Relaxed structures from a DFT study of S substituting for Si at the coincidence interface of Si-terminated NiSi2(111) with O-terminated α-quartz SiO2(0001)

They can include metastable forms and reference structures, such as a clean host or a free molecule. Learned potentials proposed many of the starting structures, and made any amorphous part.

A periodic cell (Ni37O48SSi93), relaxed in r2SCAN with the first 33 atoms held:
179
Lattice="9.52 3.2978 0 -7.616 6.5957 0 -0.1953 -0.3357 27.5296" pbc="T T T"
Si -4.753 6.442 22.61
Si -0.022 7.899 22.603
Si -1.244 3.285 22.786
Si 3.394 4.51 22.949
O 3.27 1.289 23.214
O 0.032 6.485 23.381
O -1.68 4.636 23.582
O -0.311 2.35 23.738
O 7.643 2.522 23.679
O -5.038 5.407 23.823
O 2.839 5.8 23.769
O 3.867 3.497 24.172
Si -0.934 5.776 24.534
Si 3.783 1.877 24.675
Si 0.15 2.378 25.323
Si 2.154 5.787 25.291
Si 0.15 8.963 25.319
Si -5.512 5.615 25.396
Si 5.957 5.669 25.535
Ni -1.815 7.686 25.906
Ni 2.075 1.288 26.141
Ni 4.016 4.518 26.146
Ni 0.282 4.607 26.116
Ni 2.062 7.893 26.2
Ni -1.741 1.216 26.251
Ni -3.65 4.499 26.314
Si 5.871 3.309 26.742
Si 0.188 0.184 26.756
Si 2.116 3.443 26.841
Si -1.652 3.479 26.819
Si -3.659 6.703 26.821
Si 3.953 6.721 26.774
Si 0.157 6.785 26.802
Si -1.548 8.136 0.724
Si 4.196 4.822 0.844
Si 0.421 4.889 0.847
Si -1.51 1.587 0.927
Si 2.295 1.599 0.861
Si 2.286 8.186 0.896
Si -3.373 4.908 0.963
Ni 6.105 3.735 1.636
Ni 4.213 7.042 1.631
Ni 0.396 0.492 1.704
Ni -1.472 3.783 1.719
Ni 2.303 3.786 1.731
Ni -3.423 7.099 1.708
Ni 0.368 7.09 1.674
Si 0.411 2.679 2.447
Si 4.204 2.68 2.432
Si -5.322 5.962 2.407
Si -1.51 5.994 2.431
Si 2.285 5.995 2.406
Si 6.119 5.956 2.4
Si 0.39 9.275 2.411
Si 0.391 0.483 4.011
Si -1.501 3.793 4.013
Si 2.307 3.788 4.018
Si 6.097 3.78 3.956
Si -3.417 7.082 3.998
Si 0.388 7.091 3.978
Si 4.2 7.072 3.963
Ni 6.096 5.983 4.741
Ni 0.378 9.287 4.748
Ni 0.399 2.683 4.782
Ni 4.212 2.681 4.768
Ni -5.314 5.951 4.754
Ni -1.512 5.995 4.767
Ni 2.295 6.012 4.754
Si 2.306 1.545 5.515
Si -1.537 1.598 5.516
Si -3.41 4.874 5.549
Si 0.416 4.906 5.517
Si 4.191 4.893 5.507
Si 2.292 8.195 5.544
Si -1.508 8.182 5.55
Si 4.2 2.632 7.084
Si 0.394 2.678 7.091
Si 7.975 2.712 7.081
Si -1.464 6.007 7.094
Si -5.299 5.84 7.186
Si 5.996 6.038 7.158
Si 2.395 6.076 7.171
Ni 2.298 1.521 7.783
Ni -1.558 1.61 7.794
Ni 4.174 4.778 7.77
Ni -3.293 4.92 7.843
Ni 0.444 4.913 7.791
Ni 2.207 8.269 7.828
Ni -1.507 8.182 7.886
Si 0.366 0.522 8.613
Si 2.285 3.735 8.561
Si -1.454 3.782 8.569
Si 6.075 3.791 8.584
Si -3.402 7.064 8.618
Si 0.413 7.111 8.63
Ni 4.189 7.089 8.836
Si -1.594 1.476 10.11
Si 2.384 1.528 10.102
Si 0.41 5.002 10.109
Si 4.15 5.072 10.061
Si -3.461 4.722 10.203
Si 2.487 8.158 10.202
Si -1.487 8.201 10.284
Ni -1.36 3.668 10.818
Ni 2.261 3.815 10.795
Ni 5.96 3.824 10.841
Ni 0.443 0.533 10.891
Ni -3.341 6.954 10.89
Ni 0.487 7.196 10.908
Ni 4.279 7.096 11.431
Si 4.113 2.566 11.585
Si -1.372 5.938 11.629
Si 7.972 2.805 11.72
Si 6.21 5.929 11.73
Si -5.284 6.022 11.699
Si 2.215 5.966 11.691
S 0.464 2.657 11.885
Ni 4.031 4.786 12.457
Si -1.416 2.983 13.13
Si 4.063 6.67 13.676
Si 8.048 4.008 13.815
Si -0.945 5.208 13.846
Si 3.736 3.053 13.87
O 0.534 5.033 14.545
O 2.897 7.527 14.466
O -0.174 0.071 14.577
O 2.283 2.987 14.628
O 4.673 1.989 14.687
O -1.822 6.141 14.826
O 5.297 6.554 14.763
O 6.794 4.191 14.879
Si 2.166 8.636 15.405
Si 1.329 3.971 15.498
Si -2.603 7.308 15.624
Si 6.043 5.416 15.664
O 0.801 8.043 16.035
O -3.934 6.599 16.174
O 0.264 3.033 16.295
O -2.377 2.976 16.48
O 2.271 4.814 16.517
O 4.936 4.676 16.569
O -6.388 5.795 16.604
O -1.694 7.835 16.846
Si -1.005 3.182 17.308
Si -4.98 6.139 17.303
Si -0.181 8.151 17.316
Si 3.586 4.635 17.458
O -0.891 4.665 17.93
O 7.468 3.013 18.014
O -4.483 4.81 18.098
O 3.514 3.2 18.18
O 2.429 0.763 18.33
O 0.28 7.025 18.375
O -1.012 2.088 18.486
O 3.653 5.846 18.507
Si -0.324 5.691 19.05
Si 2.997 2.021 19.159
Si 7.893 4.059 19.177
Si 4.303 7.155 19.194
O 3.104 7.991 19.85
O 0.899 5.043 19.894
O -1.597 6.097 19.945
O 1.745 2.554 20.02
O -0.45 0.158 20.074
O 4.258 1.552 20.054
O 6.604 4.397 20.11
O -4.145 3.391 20.307
Si 1.116 3.767 20.876
Si -2.463 7.079 20.879
Si 2.319 8.958 20.861
Si 5.889 5.413 21.162
O -0.365 3.478 21.442
O -3.474 6.084 21.679
O -6.12 6.472 21.747
O 1.29 8.023 21.683
O -1.422 7.95 21.775
O 4.618 4.757 21.928
O 2.134 4.001 22.096
O -2.6 2.555 22.316

A slab (Ni37O48SSi93), relaxed in r2SCAN with the first 33 atoms held:
179
Lattice="9.52 3.2978 0 -7.616 6.5957 0 0 0 39.83" pbc="T T F"
Si -4.753 6.442 14.971
Si -0.022 7.899 14.964
Si -1.244 3.285 15.147
Si 3.394 4.51 15.31
O 3.27 1.289 15.575
O 0.032 6.485 15.743
O -1.68 4.636 15.944
O 0.027 9.118 16.041
O -0.311 2.35 16.1
O 2.839 5.8 16.13
O -5.038 5.407 16.185
O 3.867 3.497 16.533
Si -0.934 5.776 16.896
Si 3.783 1.877 17.036
Si 0.15 2.378 17.685
Si 2.154 5.787 17.652
Si 0.15 8.963 17.681
Si -5.512 5.615 17.757
Si 5.957 5.669 17.897
Ni -1.815 7.686 18.267
Ni 2.075 1.288 18.502
Ni 4.016 4.518 18.508
Ni 0.282 4.607 18.478
Ni 7.779 4.514 18.612
Ni 2.062 7.893 18.561
Ni -3.65 4.499 18.675
Si 0.188 0.184 19.118
Si 5.871 3.309 19.104
Si 3.953 6.721 19.136
Si 2.116 3.443 19.202
Si -1.652 3.479 19.181
Si -3.659 6.703 19.183
Si 0.157 6.785 19.164
O 6.501 5.011 6.492
O -1.651 6.479 6.514
O 3.002 8.055 6.516
O 1.885 3.21 6.589
O 7.272 3.977 7.465
O 2.556 2.162 7.618
O 3.388 6.952 7.628
O -1.045 5.508 7.651
Si 6.285 5.108 8.091
Si -2.116 6.666 8.053
Si 2.559 8.286 8.055
Si 1.564 3.327 8.17
O -3.589 6.287 8.526
O 1.033 8.229 8.505
O 0.143 2.899 8.764
O 4.919 4.629 8.766
O -2.543 2.999 8.942
O -6.203 6.038 9.003
O -1.564 7.87 8.972
O 2.238 4.486 9.073
Si -4.745 6.308 9.646
Si -0.118 8.199 9.628
Si -1.127 3.182 9.72
Si 3.679 4.713 9.79
O -0.962 4.671 10.323
O 2.783 1.157 10.359
O 7.372 3.023 10.395
O 3.723 6.162 10.498
O -4.41 5.135 10.718
O 0.257 7.024 10.677
O -1.154 2.121 10.94
O 3.828 3.55 10.909
Si -0.329 5.704 11.398
Si 3.157 2.212 11.522
Si 4.382 7.229 11.518
Si 7.895 4.012 11.569
O 0.894 5.059 12.247
O 1.781 2.59 12.297
O 9.184 3.374 12.283
O -1.571 6.13 12.328
O 3.166 7.846 12.36
O 4.25 1.548 12.493
O 5.447 6.523 12.507
O 6.695 4.234 12.643
Si 1.129 3.765 13.205
Si 2.352 8.925 13.214
Si -2.46 7.068 13.274
Si 5.917 5.354 13.521
O -0.34 3.456 13.808
O 1.264 8.058 14.029
O -3.473 6.054 14.056
O -6.124 6.484 14.111
O -1.445 7.941 14.191
O 4.627 4.771 14.311
O 2.152 3.994 14.432
O -2.618 2.598 14.678
Si -1.745 7.786 20.621
Si 0.227 4.541 20.741
Si 4 4.476 20.738
Si 2.105 1.244 20.753
Si 7.817 4.533 20.819
Si 2.096 7.836 20.786
Si -3.571 4.545 20.857
Ni 5.906 3.387 21.52
Ni 4.012 6.691 21.531
Ni 0.202 0.144 21.589
Ni -1.667 3.429 21.602
Ni 2.107 3.434 21.614
Ni -3.619 6.733 21.6
Ni 0.177 6.746 21.562
Si 0.216 2.329 22.334
Si 4.006 2.321 22.299
Si -5.523 5.61 22.3
Si -1.695 5.639 22.31
Si 2.086 5.638 22.294
Si 5.924 5.607 22.28
Si 0.194 8.931 22.292
Si 5.895 3.424 23.84
Si 0.194 0.139 23.902
Si -1.687 3.435 23.899
Si 2.113 3.421 23.904
Si -3.606 6.698 23.891
Si 0.205 6.748 23.867
Si 3.998 6.715 23.861
Ni 4.018 2.294 24.625
Ni -1.671 5.632 24.641
Ni 2.094 5.639 24.645
Ni 5.903 5.629 24.613
Ni 0.178 8.955 24.628
Ni 0.206 2.336 24.674
Ni -5.523 5.597 24.653
Si 2.104 1.194 25.413
Si -3.591 4.528 25.399
Si 4.001 4.513 25.354
Si 7.788 4.56 25.422
Si -1.694 7.819 25.419
Si 2.074 7.83 25.41
Si 0.231 4.537 25.463
Si 3.997 2.229 26.948
Si 0.199 2.33 26.995
Si -1.617 5.639 26.971
Si 5.784 5.696 27.027
Si 0.154 8.976 26.962
Si -5.524 5.465 27.07
Si 2.194 5.676 27.061
Ni 3.988 4.348 27.598
Ni 2.08 1.175 27.699
Ni -3.463 4.603 27.67
Ni 7.776 4.588 27.714
Ni -1.681 7.809 27.738
Ni 1.948 7.878 27.691
Ni 0.246 4.514 27.788
Ni 3.988 6.692 28.425
Si 0.167 0.13 28.457
Si -1.682 3.449 28.541
Si 2.115 3.384 28.53
Si 5.897 3.426 28.455
Si -3.606 6.734 28.486
Si 0.199 6.701 28.592
Si 3.963 4.651 29.854
Si 2.113 1.238 30.044
Si -3.682 4.508 29.958
Si 7.844 4.492 30.036
Si 2.239 7.727 30.014
Si -1.673 7.844 30.097
Si 0.191 4.527 30.181
Ni 0.224 0.079 30.718
Ni 5.872 3.453 30.698
Ni 2.107 3.456 30.832
Ni -3.608 6.726 30.761
Ni -1.729 3.408 30.873
Ni 0.223 6.726 30.896
Ni 4.076 6.688 30.883
Si 3.984 2.258 31.52
Si 0.25 2.244 31.577
Si 5.983 5.598 31.586
Si -5.534 5.681 31.577
Si -1.739 5.677 31.591
Si 0.204 8.962 31.617
Si 2.133 5.674 31.721
Ni 4.136 4.413 32.22
Si 4.512 7.252 33.04
Si -1.531 2.137 33.147
Si 6.384 3.577 33.171
Si -2.564 4.172 33.22
S 3.078 5.799 33.861

A slab (Ni37O48SSi93), relaxed in r2SCAN with the first 33 atoms held:
179
Lattice="9.52 3.2978 0 -7.616 6.5957 0 0 0 39.83" pbc="T T F"
Si -4.753 6.442 14.971
Si -0.022 7.899 14.964
Si -1.244 3.285 15.147
Si 3.394 4.51 15.31
O 3.27 1.289 15.575
O 0.032 6.485 15.743
O -1.68 4.636 15.944
O 0.027 9.118 16.041
O -0.311 2.35 16.1
O 2.839 5.8 16.13
O -5.038 5.407 16.185
O 3.867 3.497 16.533
Si -0.934 5.776 16.896
Si 3.783 1.877 17.036
Si 0.15 2.378 17.685
Si 2.154 5.787 17.652
Si 0.15 8.963 17.681
Si -5.512 5.615 17.757
Si 5.957 5.669 17.897
Ni -1.815 7.686 18.267
Ni 2.075 1.288 18.502
Ni 4.016 4.518 18.508
Ni 0.282 4.607 18.478
Ni 7.779 4.514 18.612
Ni 2.062 7.893 18.561
Ni -3.65 4.499 18.675
Si 0.188 0.184 19.118
Si 5.871 3.309 19.104
Si 3.953 6.721 19.136
Si 2.116 3.443 19.202
Si -1.652 3.479 19.181
Si -3.659 6.703 19.183
Si 0.157 6.785 19.164
O 6.502 5.008 6.492
O -1.65 6.481 6.514
O 3.002 8.055 6.516
O 1.886 3.211 6.589
O 7.273 3.976 7.467
O 2.557 2.163 7.617
O 3.389 6.952 7.628
O -1.045 5.509 7.65
Si 6.286 5.107 8.09
Si -2.116 6.667 8.053
Si 2.559 8.285 8.055
Si 1.565 3.327 8.17
O -3.589 6.288 8.525
O 1.034 8.226 8.506
O 0.144 2.899 8.763
O 4.92 4.629 8.766
O -2.542 2.999 8.941
O -6.202 6.038 9.003
O -1.564 7.87 8.973
O 2.239 4.487 9.072
Si -4.745 6.309 9.645
Si -0.118 8.199 9.629
Si -1.127 3.183 9.719
Si 3.68 4.713 9.791
O -0.961 4.672 10.322
O 2.783 1.158 10.359
O 7.374 3.023 10.395
O 3.724 6.162 10.499
O -4.409 5.136 10.718
O 0.257 7.024 10.679
O -1.154 2.122 10.939
O 3.828 3.55 10.909
Si -0.329 5.704 11.398
Si 3.158 2.211 11.521
Si 4.381 7.23 11.518
Si 7.894 4.014 11.569
O 0.894 5.058 12.246
O 1.782 2.589 12.298
O 9.182 3.378 12.287
O -1.571 6.129 12.328
O 3.163 7.849 12.355
O 4.251 1.547 12.492
O 5.444 6.526 12.51
O 6.692 4.237 12.64
Si 1.129 3.765 13.205
Si 2.351 8.927 13.214
Si -2.46 7.068 13.274
Si 5.916 5.356 13.521
O -0.339 3.456 13.808
O 1.264 8.057 14.029
O -3.473 6.054 14.056
O -6.123 6.484 14.111
O -1.444 7.941 14.19
O 4.627 4.772 14.311
O 2.152 3.994 14.432
O -2.618 2.597 14.678
Si -1.745 7.788 20.621
Si 0.225 4.539 20.741
Si 4 4.478 20.738
Si 2.108 1.245 20.752
Si 7.814 4.533 20.818
Si 2.095 7.835 20.787
Si -3.571 4.549 20.857
Ni 5.903 3.388 21.521
Ni 4.013 6.696 21.533
Ni 0.204 0.146 21.581
Ni -1.671 3.428 21.606
Ni 2.106 3.434 21.61
Ni -3.616 6.737 21.603
Ni 0.176 6.743 21.56
Si 0.216 2.33 22.329
Si 4.003 2.325 22.303
Si -5.521 5.616 22.297
Si -1.697 5.638 22.312
Si 2.086 5.637 22.288
Si 5.921 5.606 22.282
Si 0.196 8.931 22.279
Si 5.892 3.426 23.841
Si 0.198 0.144 23.893
Si -1.691 3.433 23.901
Si 2.112 3.425 23.901
Si -3.602 6.706 23.893
Si 0.205 6.745 23.865
Si 4 6.721 23.863
Ni 4.01 2.303 24.631
Ni -1.672 5.629 24.647
Ni 2.097 5.642 24.636
Ni 5.897 5.625 24.619
Ni 0.184 8.956 24.606
Ni 0.208 2.339 24.669
Ni -5.516 5.611 24.65
Si 2.1 1.201 25.428
Si -3.595 4.526 25.396
Si 3.994 4.518 25.375
Si 7.792 4.558 25.409
Si -1.693 7.828 25.397
Si 2.082 7.835 25.388
Si 0.236 4.54 25.458
Si 0.165 8.977 26.938
Si 0.198 2.336 26.992
Si 3.992 2.251 26.952
Si -1.628 5.639 26.972
Si 5.784 5.691 27.035
Si -5.518 5.49 27.072
Si 2.196 5.682 27.055
Ni 3.978 4.371 27.631
Ni 2.075 1.199 27.731
Ni -3.482 4.594 27.664
Ni 7.784 4.584 27.699
Ni -1.678 7.831 27.698
Ni 1.972 7.882 27.654
Ni 0.257 4.522 27.781
Si 5.901 3.44 28.45
Si 0.162 0.122 28.464
Si -1.695 3.449 28.523
Si -3.594 6.736 28.457
Si 0.204 6.723 28.537
Si 2.112 3.389 28.564
Ni 3.991 6.71 28.55
Si 3.944 4.632 29.907
Si -3.783 4.435 29.97
Si 7.832 4.467 30.025
Si 2.244 7.733 29.976
Si -1.687 7.843 30.044
Si 2.096 1.185 30.08
Si 0.153 4.527 30.132
Ni 5.878 3.461 30.696
Ni -7.389 6.619 30.727
Ni -3.612 6.694 30.708
Ni -1.77 3.388 30.831
Ni 0.184 6.744 30.821
Ni 2.041 3.386 30.878
Ni 3.947 6.602 31.064
Si 4.037 2.211 31.446
Si 0.165 2.171 31.52
Si -1.73 5.682 31.536
Si -5.474 5.602 31.628
Si 0.196 8.941 31.618
Si 5.934 5.638 31.687
Si 1.978 5.678 31.666
Ni 4.206 4.271 32.32
Si -2.608 4.221 33.132
Si -1.52 2.208 33.16
Si 6.41 3.604 33.178
S 2.118 4.178 33.17
Si 4.488 7.196 33.328

A slab (Ni37O48SSi93), relaxed in r2SCAN with the first 33 atoms held:
179
Lattice="9.52 3.2978 0 -7.616 6.5957 0 0 0 39.83" pbc="T T F"
Si -4.753 6.442 14.971
Si -0.022 7.899 14.964
Si -1.244 3.285 15.147
Si 3.394 4.51 15.31
O 3.27 1.289 15.575
O 0.032 6.485 15.743
O -1.68 4.636 15.944
O 0.027 9.118 16.041
O -0.311 2.35 16.1
O 2.839 5.8 16.13
O -5.038 5.407 16.185
O 3.867 3.497 16.533
Si -0.934 5.776 16.896
Si 3.783 1.877 17.036
Si 0.15 2.378 17.685
Si 2.154 5.787 17.652
Si 0.15 8.963 17.681
Si -5.512 5.615 17.757
Si 5.957 5.669 17.897
Ni -1.815 7.686 18.267
Ni 2.075 1.288 18.502
Ni 4.016 4.518 18.508
Ni 0.282 4.607 18.478
Ni 7.779 4.514 18.612
Ni 2.062 7.893 18.561
Ni -3.65 4.499 18.675
Si 0.188 0.184 19.118
Si 5.871 3.309 19.104
Si 3.953 6.721 19.136
Si 2.116 3.443 19.202
Si -1.652 3.479 19.181
Si -3.659 6.703 19.183
Si 0.157 6.785 19.164
O 6.507 5.004 6.5
O -1.657 6.47 6.518
O 2.999 8.063 6.519
O 1.878 3.205 6.592
O 7.271 3.969 7.477
O 2.552 2.159 7.621
O 3.388 6.955 7.625
O -1.051 5.5 7.656
Si 6.282 5.102 8.097
Si -2.122 6.659 8.056
Si 2.555 8.284 8.059
Si 1.559 3.322 8.174
O -3.595 6.279 8.53
O 1.029 8.22 8.508
O 0.139 2.892 8.769
O 4.911 4.627 8.764
O -2.547 2.991 8.953
O -6.209 6.034 9.011
O -1.569 7.864 8.974
O 2.232 4.483 9.075
Si -0.123 8.194 9.629
Si -1.13 3.174 9.727
Si -4.75 6.305 9.651
Si 3.674 4.713 9.791
O -0.965 4.664 10.328
O 2.783 1.158 10.358
O 7.366 3.019 10.395
O 3.718 6.164 10.494
O -4.416 5.136 10.728
O 0.252 7.02 10.681
O -1.153 2.113 10.947
O 3.824 3.551 10.912
Si -0.329 5.698 11.401
Si 3.158 2.21 11.522
Si 4.387 7.218 11.521
Si 7.903 4 11.571
O 0.897 5.053 12.244
O 1.783 2.584 12.303
O 9.201 3.352 12.261
O -1.568 6.122 12.336
O 3.184 7.822 12.39
O 4.256 1.545 12.488
O 5.463 6.498 12.488
O 6.715 4.215 12.661
Si 1.13 3.761 13.206
Si 2.36 8.916 13.215
Si -2.459 7.065 13.275
Si 5.925 5.342 13.522
O -0.34 3.454 13.808
O 1.261 8.059 14.027
O -3.474 6.053 14.054
O -6.125 6.486 14.112
O -1.446 7.94 14.193
O 4.628 4.769 14.31
O 2.152 3.994 14.433
O -2.619 2.599 14.679
Si -1.745 7.786 20.622
Si 0.225 4.536 20.738
Si 4.002 4.476 20.739
Si 2.107 1.243 20.755
Si 7.812 4.533 20.819
Si 2.093 7.832 20.789
Si -3.567 4.55 20.858
Ni 5.904 3.385 21.527
Ni 4.015 6.696 21.529
Ni 0.2 0.143 21.58
Ni -1.668 3.427 21.608
Ni 2.107 3.433 21.608
Ni -3.616 6.738 21.608
Ni 0.173 6.736 21.56
Si 0.219 2.327 22.327
Si 4 2.326 22.308
Si -5.523 5.614 22.294
Si -1.7 5.635 22.317
Si 2.087 5.636 22.284
Si 5.922 5.606 22.281
Si 0.195 8.923 22.279
Si 5.894 3.42 23.847
Si 0.195 0.134 23.893
Si -1.688 3.427 23.904
Si 2.114 3.427 23.897
Si -3.607 6.707 23.899
Si 0.2 6.729 23.866
Si 4.006 6.719 23.858
Ni 4.007 2.31 24.637
Ni -5.524 5.605 24.644
Ni 2.105 5.643 24.628
Ni 5.902 5.623 24.62
Ni 0.183 8.931 24.604
Ni 0.22 2.33 24.669
Ni -1.685 5.619 24.661
Si 2.107 1.19 25.436
Si -3.613 4.522 25.405
Si 0.238 4.539 25.435
Si 3.998 4.524 25.379
Si 7.798 4.538 25.382
Si -1.704 7.821 25.402
Si 2.085 7.827 25.41
Si 0.158 8.945 26.936
Si 0.212 2.327 26.987
Si 3.986 2.265 26.962
Si -1.648 5.631 26.987
Si 5.804 5.684 27.035
Si -5.528 5.495 27.073
Si 2.197 5.689 27.05
Ni 3.991 4.404 27.637
Ni 7.794 4.547 27.648
Ni 2.085 1.179 27.737
Ni 0.272 4.535 27.743
Ni -3.517 4.585 27.68
Ni -1.708 7.82 27.702
Ni 1.975 7.874 27.687
Si -1.68 3.43 28.416
Si 5.906 3.425 28.44
Si 0.162 0.121 28.489
Si 2.122 3.387 28.541
Si -3.599 6.719 28.518
Si 0.174 6.729 28.535
Ni 3.981 6.724 28.679
Si 3.948 4.706 29.904
Si -3.755 4.438 30.029
Si 7.852 4.468 29.978
Si 2.205 7.723 30.029
Si 2.115 1.213 30.088
Si 0.173 4.531 30.098
Si -1.719 7.835 30.079
Ni -1.714 3.373 30.645
Ni 5.914 3.465 30.684
Ni 0.218 0.08 30.77
Ni -3.614 6.665 30.81
Ni 0.136 6.747 30.805
Ni 2.087 3.447 30.86
Ni 3.948 6.684 31.265
Si 5.964 5.648 31.506
Si 4.015 2.179 31.56
Si 0.213 2.255 31.606
Si -1.748 5.515 31.599
Si -5.531 5.626 31.556
Si 0.188 8.963 31.617
Si 1.892 5.669 31.701
Ni 4.222 4.281 32.205
Si -1.646 2.73 32.951
Si 6.389 3.781 33.146
Si 2.155 3.88 33.333
Si 3.401 6.088 33.522
S -1.803 4.774 33.678

A slab (Ni37O48SSi93), relaxed in r2SCAN with the first 33 atoms held:
179
Lattice="9.52 3.2978 0 -7.616 6.5957 0 0 0 39.83" pbc="T T F"
Si -4.753 6.442 14.971
Si -0.022 7.899 14.964
Si -1.244 3.285 15.147
Si 3.394 4.51 15.31
O 3.27 1.289 15.575
O 0.032 6.485 15.743
O -1.68 4.636 15.944
O 0.027 9.118 16.041
O -0.311 2.35 16.1
O 2.839 5.8 16.13
O -5.038 5.407 16.185
O 3.867 3.497 16.533
Si -0.934 5.776 16.896
Si 3.783 1.877 17.036
Si 0.15 2.378 17.685
Si 2.154 5.787 17.652
Si 0.15 8.963 17.681
Si -5.512 5.615 17.757
Si 5.957 5.669 17.897
Ni -1.815 7.686 18.267
Ni 2.075 1.288 18.502
Ni 4.016 4.518 18.508
Ni 0.282 4.607 18.478
Ni 7.779 4.514 18.612
Ni 2.062 7.893 18.561
Ni -3.65 4.499 18.675
Si 0.188 0.184 19.118
Si 5.871 3.309 19.104
Si 3.953 6.721 19.136
Si 2.116 3.443 19.202
Si -1.652 3.479 19.181
Si -3.659 6.703 19.183
Si 0.157 6.785 19.164
O 6.502 5.011 6.497
O -1.654 6.477 6.518
O 3 8.055 6.52
O 1.883 3.205 6.593
O 7.27 3.975 7.47
O 2.554 2.159 7.624
O 3.385 6.95 7.631
O -1.048 5.506 7.655
Si 6.283 5.106 8.095
Si -2.119 6.664 8.057
Si 2.556 8.284 8.059
Si 1.562 3.324 8.174
O -3.591 6.284 8.53
O 1.03 8.227 8.508
O 0.14 2.896 8.768
O 4.915 4.629 8.766
O -2.545 2.996 8.949
O -6.206 6.036 9.008
O -1.568 7.869 8.976
O 2.234 4.485 9.075
Si -4.748 6.306 9.649
Si -0.122 8.198 9.63
Si -1.129 3.179 9.725
Si 3.676 4.712 9.792
O -0.964 4.668 10.326
O 2.78 1.155 10.363
O 7.369 3.022 10.398
O 3.719 6.16 10.5
O -4.413 5.133 10.723
O 0.254 7.022 10.68
O -1.154 2.118 10.945
O 3.826 3.548 10.91
Si -0.329 5.702 11.4
Si 3.157 2.209 11.523
Si 4.383 7.223 11.521
Si 7.899 4.007 11.572
O 0.895 5.056 12.246
O 1.782 2.587 12.301
O 9.192 3.365 12.275
O -1.57 6.127 12.332
O 3.173 7.835 12.374
O 4.253 1.547 12.492
O 5.453 6.512 12.501
O 6.705 4.226 12.653
Si 1.129 3.764 13.206
Si 2.355 8.922 13.215
Si -2.46 7.067 13.275
Si 5.921 5.349 13.523
O -0.34 3.455 13.808
O 1.263 8.059 14.028
O -3.473 6.053 14.056
O -6.124 6.485 14.112
O -1.445 7.94 14.192
O 4.628 4.77 14.312
O 2.152 3.995 14.432
O -2.619 2.599 14.68
Si -1.746 7.786 20.619
Si 0.227 4.538 20.741
Si 3.999 4.477 20.738
Si 2.103 1.246 20.753
Si 7.81 4.534 20.818
Si 2.096 7.837 20.787
Si -3.565 4.547 20.857
Ni 5.9 3.384 21.524
Ni 4.016 6.696 21.525
Ni 0.195 0.147 21.584
Ni -1.663 3.429 21.613
Ni 2.107 3.433 21.616
Ni -3.62 6.736 21.596
Ni 0.178 6.745 21.553
Si 0.219 2.326 22.341
Si 4 2.32 22.309
Si -5.525 5.616 22.291
Si -1.697 5.645 22.304
Si 2.088 5.64 22.281
Si 5.923 5.605 22.275
Si 0.191 8.929 22.286
Si 5.885 3.42 23.844
Si 0.184 0.136 23.898
Si -1.678 3.433 23.91
Si 2.112 3.42 23.906
Si -3.612 6.704 23.885
Si 0.206 6.742 23.86
Si 4.007 6.72 23.854
Ni 4.003 2.289 24.64
Ni -5.532 5.604 24.636
Ni -1.676 5.641 24.632
Ni 2.107 5.645 24.621
Ni 5.907 5.627 24.606
Ni 0.167 8.942 24.614
Ni 0.22 2.324 24.69
Si 4.002 4.513 25.346
Si -3.598 4.534 25.368
Si 0.235 4.545 25.428
Si 7.79 4.545 25.412
Si -1.706 7.823 25.437
Si 2.071 7.833 25.406
Si 2.106 1.177 25.459
Si 3.978 2.228 26.972
Si 0.208 2.322 27.013
Si -1.627 5.653 26.967
Si 2.207 5.692 27.04
Si 5.798 5.689 27.024
Si 0.133 8.962 26.954
Si -5.536 5.49 27.059
Ni 4 4.362 27.582
Ni -3.484 4.61 27.615
Ni 0.269 4.544 27.714
Ni 7.773 4.569 27.69
Ni 1.948 7.89 27.673
Ni 2.087 1.151 27.779
Ni -1.713 7.82 27.763
Si 0.144 0.128 28.521
Si 2.1 3.396 28.514
Si 5.895 3.418 28.497
Si -1.673 3.469 28.476
Ni 4.016 6.707 28.471
Si -3.586 6.699 28.592
Si 0.173 6.721 28.594
Si 3.96 4.665 29.814
Si -3.826 4.414 29.867
Si 7.768 4.509 30.015
Si 2.177 7.797 29.971
Si 2.117 1.208 30.135
Si 0.156 4.573 30.11
Si -1.762 7.774 30.184
Ni -1.764 3.413 30.72
Ni 5.784 3.454 30.741
Ni 0.165 0.151 30.803
Ni 2.088 3.479 30.781
Ni -3.667 6.546 30.906
Ni 3.862 6.659 30.944
Ni 0.22 6.839 30.856
Si 5.93 5.655 31.575
Si 0.126 9.066 31.618
Si 3.946 2.163 31.691
Si 0.215 2.337 31.711
Si -5.665 5.59 31.67
Si 1.999 5.565 31.863
Ni 4.015 4.518 32.191
Si -3.005 4.72 32.344
S 0.514 6.38 33.085
Si -1.675 2.852 33.153
Si 2.303 3.104 33.181
Si 6.279 3.818 33.192
Si 4.361 7.026 33.224
